DFT results

Within r²SCAN, Rh7LiO12 (space group R3) is found to have a B0 of 214 GPa.
Within r²SCAN, MoCeO4Cl (space group C2/m) is found to have a B0 of 65 GPa.
ScYLa2O6 (space group P2_1/c) was studied in r²SCAN, where its B0 equals 154 GPa.
GaBeAsTe (space group R3m) was studied in r2SCAN+rVV10, where its B0 equals 67 GPa.